1. lone cadmium atom on a free-standing one-layer 1T-HfS2 membrane with one missing S atom in the top face, as adsorbed, incident from above, supercell with 47 atoms in the sheet: r²SCAN+rVV10 E_HOMO − E_vac (atom side) -4.80 eV, lowest unoccupied level relative to vacuum on the atom side -4.71 eV
2. Cr adatom on freestanding 1H-MoS2 (monolayer, ε = 4% biaxial tension) with one S vacancy on each side, nearest to each other, adsorbed state, 79-atom supercell of the sheet: r²SCAN+rVV10 E_HOMO − E_vac (atom side) -5.58 eV, lowest unoccupied level relative to vacuum on the atom side -4.94 eV
3. one Re atom on free-standing monolayer 1H-MoSe2 with O in place of one Se of the upper face, where it lands from above, in a periodic sheet of 81 atoms: r²SCAN+rVV10 E_HOMO − E_vac (atom side) -4.96 eV, lowest unoccupied level relative to vacuum on the atom side -4.27 eV